Calculated properties

With transition-state theory on HSE06-D3(BJ)//r2SCAN+rVV10 (no better than guessing on published processes), we obtain for the initial uptake of Mo(CO)6 with no inhibitor on Si0.5Ge0.5(100), with OH on each dimer's Si and H on its Ge, on alternate sides of the row versus amorphous SiO2 with 4.1 OH per nm² (precursor at 10 Pa) (remark: r2SCAN+rVV10 missed its lab check on sticking probabilities; first steps on ideal surfaces, not a film's selectivity; one patch of a glass that a learned potential made; the slab has a lower form; this approach missed its lab check on selectivity) a base-10 logarithm of the ratio of the uptake rate on hydroxylated SiGe to that on SiO₂ at 150 °C of -4.4, a base-10 logarithm of the ratio of the uptake rate on hydroxylated SiGe to that on SiO₂ at 250 °C of -3.5 and a base-10 logarithm of the ratio of the uptake rate on hydroxylated SiGe to that on SiO₂ at 350 °C of -2.9.